First-principles data

Calculations on ytterbium oxide chloride [R-3m] (at T = 600 K) with r²SCAN+rVV10 yield a v_median of heat carriers along the axis of smallest κ of 1.5 km s⁻¹ and a median phonon lifetime (heat-carrying modes, minimum-κ direction) of 64 ps. With r²SCAN, we obtain for MgAl2TeO6 [C2/c] (at T = 600 K) a median mean free path Λ of thermal energy carriers of 24 nm, a median phonon group velocity (heat-carrying modes) of 3.4 km s⁻¹ and a median lifetime of the phonons responsible for heat conduction of 6.2 ps. Calculations on holes in Cu2MgSiSe2S2 [Fmm2] with HSE06 + spin-orbit coupling yield a thermopower at 300 K for a doping level of 1e+18 cm⁻³ of 494 uV/K, a thermopower at 300 K for a doping level of 1e+19 cm⁻³ of 302 uV/K, a thermopower at 300 K for a doping level of 1e+20 cm⁻³ of 155 uV/K and a thermopower at 300 K for a doping level of 1e+21 cm⁻³ of 94 uV/K. With r²SCAN, we obtain for YS2 [P21/c] (at 300 K) a cubic-to-harmonic force ratio in percent at classical thermal displacements of 15, a 100 × τ_4ph⁻¹/τ_total⁻¹ for heat-carrying modes of 6 and an off-diagonal contribution to lattice thermal conductivity in percent of 8. With r²SCAN, we obtain for calcium dioxide [C2/c] an rms vibrational amplitude of calcium along a single axis at T = 298 K of 0.078 Å and an rms vibrational amplitude of oxygen along a single axis at T = 298 K of 0.089 Å. Calculations on conduction-band electrons in Ba2SrAl2As4 [C2/m] with HSE06 + spin-orbit coupling yield a maximum S²σ/τ at 600 K for abs(S) ≥ 100 μV/K of 14 ×10¹⁰ W/(m K² s). With r²SCAN + spin-orbit coupling, we obtain for conduction-band electrons in PrCuO2 [R-3m] a thermopower at 600 K for a doping level of 1e+18 cm⁻³ of -638 uV/K, a thermopower at 600 K for a doping level of 1e+19 cm⁻³ of -440 uV/K, a thermopower at 600 K for a doping level of 1e+20 cm⁻³ of -248 uV/K and a thermopower at 600 K for a doping level of 1e+21 cm⁻³ of -91 uV/K. Calculations on cobalt(II) tellurite [Pnma] with r²SCAN+U yield an rms vibrational amplitude of cobalt along a single axis at T = 0 K of 0.043 Å, an rms vibrational amplitude of tellurium along a single axis at T = 0 K of 0.032 Å and an rms vibrational amplitude of oxygen along a single axis at T = 0 K of 0.057 Å.